DFT results

Task: estimate the HSE06+D3 result for tetragonal Ag$_{2}$BeGeTe$_{4}$ in No. 82.
Answer: atomic volume 27 A^3/atom

Task: estimate the r²SCAN+rVV10 result for tetragonal TlSn$_{2}$Sb in No. 123.
Answer: atomic volume 28 A^3/atom

Task: estimate the r²SCAN+U result for tetragonal FeSbO$_{4}$ in No. 109.
Answer: atomic volume 11 A^3/atom

Task: estimate the r2SCAN meta-GGA result for ScTiCuAl4Si in Pmm2.
Answer: atomic volume 15 A^3/atom